Simulation summary

We ran r2SCAN meta-GGA on Y14Ge4O29F5 (P1) and found that its closest Ge–O contact distance is 1.75 Å, its closest Y–F contact distance is 2.16 Å and its closest Y–O contact distance is 2.20 Å.
When Sr2CaAg3 (P-3m1) is calculated with r2SCAN meta-GGA, the closest Sr–Ag contact distance is 3.25 Å and the closest Ca–Ag contact distance is 3.26 Å.
We ran r2SCAN meta-GGA on ScCoAl2 (Cmcm) and found that its closest Co–Al contact distance is 2.42 Å and its closest Sc–Co contact distance is 2.58 Å.
We ran r2SCAN meta-GGA on Ni12ZnAs3 (P4/mmm) and found that its closest Ni–As contact distance is 2.44 Å, its dNN(Ni–Ni) is 2.48 Å and its closest Ni–Zn contact distance is 2.50 Å.
We ran r2SCAN meta-GGA on Li8Sb2S (Immm) and found that its closest Li–S contact distance is 2.41 Å, its dNN(Li–Li) is 2.68 Å and its closest Li–Sb contact distance is 2.81 Å.
When Cs2Ag2NpTe4 (C2/m) is calculated with r2SCAN+rVV10, the closest Ag–Te contact distance is 2.81 Å, the closest Np–Te contact distance is 3.05 Å and the closest Cs–Te contact distance is 3.77 Å.
We ran r2SCAN meta-GGA on MgAg2Al (Fm-3m) and found that its closest Ag–Al contact distance is 2.80 Å and its closest Mg–Ag contact distance is 2.80 Å.
We ran r2SCAN meta-GGA on LiCo6Ge6 (P6/mmm) and found that its closest Co–Ge contact distance is 2.38 Å and its closest Li–Ge contact distance is 2.50 Å.
We ran r2SCAN+rVV10 on Bi6SnSe10 (R-3m) and found that its closest Bi–Se contact distance is 2.85 Å and its closest Sn–Se contact distance is 2.97 Å.
When Ra2GdUO6 (Fm-3m) is calculated with r2SCAN+U, the closest U–O contact distance is 2.15 Å, the closest Gd–O contact distance is 2.28 Å and the closest Ra–O contact distance is 3.14 Å.
We ran r2SCAN meta-GGA on LiTlPbF4 (P21/m) and found that its closest Li–F contact distance is 1.82 Å, its closest Pb–F contact distance is 2.39 Å and its closest Tl–F contact distance is 2.61 Å.
We ran r2SCAN meta-GGA on Nb3Cr (R-3m) and found that its dNN(Nb–Nb) is 2.76 Å and its closest Nb–Cr contact distance is 2.77 Å.
When Ca3Cu2Zn2As4 (P-3m1) is calculated with r2SCAN meta-GGA, the closest Cu–As contact distance is 2.40 Å, the closest Zn–As contact distance is 2.52 Å and the closest Ca–As contact distance is 3.01 Å.
We ran r2SCAN meta-GGA on Ni8Ga2P (Immm) and found that its closest Ni–P contact distance is 2.13 Å, its closest Ni–Ga contact distance is 2.42 Å and its dNN(Ni–Ni) is 2.45 Å.
We ran r2SCAN meta-GGA on Li2Sm2Ge3 (Cmcm) and found that its dNN(Ge–Ge) is 2.47 Å, its closest Li–Ge contact distance is 2.55 Å and its closest Sm–Ge contact distance is 3.08 Å.
We ran r2SCAN+rVV10 on Pu2SeCl2 (R-3m) and found that its closest Pu–Cl contact distance is 2.83 Å and its closest Pu–Se contact distance is 2.90 Å.
When Zr4GeAs (P4/mcc) is calculated with r2SCAN meta-GGA, the dNN(As–As) is 2.74 Å, the dNN(Ge–Ge) is 2.74 Å and the closest Zr–As contact distance is 2.84 Å.
When K3SbSe3 (P213) is calculated with r2SCAN+rVV10, the closest Sb–Se contact distance is 2.58 Å and the closest K–Se contact distance is 3.24 Å.
When NbVNi14 (P4/mmm) is calculated with r2SCAN meta-GGA, the dNN(Ni–Ni) is 2.45 Å, the closest V–Ni contact distance is 2.49 Å and the closest Nb–Ni contact distance is 2.51 Å.
When CaCr2Al9 (P6/mmm) is calculated with r2SCAN meta-GGA, the closest Cr–Al contact distance is 2.54 Å and the dNN(Ca–Ca) is 2.99 Å.
When MnCoIrSn (F-43m) is calculated with r2SCAN meta-GGA, the closest Co–Sn contact distance is 2.67 Å, the closest Mn–Co contact distance is 2.67 Å and the closest Mn–Ir contact distance is 2.67 Å.
We ran r2SCAN meta-GGA on K4In3RuO8 (R-3m) and found that its closest Ru–O contact distance is 2.13 Å, its closest In–O contact distance is 2.21 Å and its closest K–O contact distance is 2.67 Å.
When BaCa4 (Immm) is calculated with r2SCAN meta-GGA, the dNN(Ca–Ca) is 3.80 Å and the dNN(Ba–Ba) is 3.97 Å.
We ran r2SCAN meta-GGA on Ba3YAl2O8 (P2/c) and found that its closest Al–O contact distance is 1.76 Å, its closest Y–O contact distance is 2.22 Å and its closest Ba–O contact distance is 2.54 Å.